| Formula | Symmetry | System | Theory | Remark | Bader charge of the Pd atom (defect charge +2) [e] |
|---|---|---|---|---|---|
| ZrSiO4 | I41/amd | interstitial Pd | r2SCAN | this charge state isn't settled | 0.81 |